Calculated properties

AlPdZrLi (F-43m, no. 216); PET-OMAD-S (machine-learned potential); softest optical mode frequency at q = 0 (negative if unstable) 172.2 cm^-1; lattice thermal conductivity (κxx + κyy + κzz)/3 at room temperature 6.580 W/(m·K); mean κ_lat of the monoisotopic crystal at room temperature 6.793 W/(m·K)
TaNi5 (F-43m), -2.4% uniaxial strain along [111]; PET-MAD-S 1.6 (machine-learned potential); softest optical mode frequency at q = 0 (negative if unstable) 97.28 cm^-1
InCu2Rh (P4/mmm, no. 123), uniaxial ε_[001] = +2.4%, ε⊥ = 0; HSE06; softest optical mode frequency at q = 0 (negative if unstable) 115.2 cm^-1
ordered PbS0.25Se0.5Te0.25 (P2/m, no. 10), +1.6% biaxial strain parallel to (001); r2SCAN; softest optical mode frequency at q = 0 (negative if unstable) -62.65 cm^-1
wurtzite magnesium selenide (P6_3mc, no. 186); PBEsol; softest optical mode frequency at q = 0 (negative if unstable) 53.85 cm^-1; mean electronic dielectric constant ε∞ 4.725; isotropically averaged refractive index n(λ → ∞) 2.174; birefringence Δn (ne − no) 0.031; vs expt.: MgSe (phase not stated): refractive index = 2.42 (at 589 nm); MgSe (rock-salt, Fm-3m): electronic permittivity = 5.95
VRb2KO4 (I-42m, no. 121), pressurized to 2.5 GPa; r2SCAN+D3(BJ)-ATM; softest optical mode frequency at q = 0 (negative if unstable) 19.99 cm^-1; mean electronic dielectric constant ε∞ 2.736; isotropically averaged refractive index n(λ → ∞) 1.654; birefringence Δn (ne − no) -0.016
ordered AlP0.6Sb0.4 (R3m, no. 160); r2SCAN; softest optical mode frequency at q = 0 (negative if unstable) 44.96 cm^-1
PbLu (Cmcm, no. 63), constrained to the ScPb lattice; PBEsol; softest optical mode frequency at q = 0 (negative if unstable) 39.81 cm^-1
Ag4TeS7 (P1), +3.6% biaxial strain in the (001) plane; PBEsol; softest optical mode frequency at q = 0 (negative if unstable) 24.71 cm^-1
InPb3O (Pm-3m, no. 221); SevenNet-0 (machine-learned potential); softest optical mode frequency at q = 0 (negative if unstable) -129.7 cm^-1
CuRu3Ti4 (Pmmm, no. 47); PBEsol; softest optical mode frequency at q = 0 (negative if unstable) 69.53 cm^-1
HfSH2 (R3m, no. 160), constrained to the HfSeH2 lattice; r2SCAN; softest optical mode frequency at q = 0 (negative if unstable) 225.2 cm^-1